Calculated properties

The Si-vacancy pair (Si(Ge)–Va(O)) in α-quartz GeO2 (P3_121, no. 152) was studied in DFT (r2SCAN), where its metastable (0/+1) level relative to the valence band maximum equals 1.91 eV.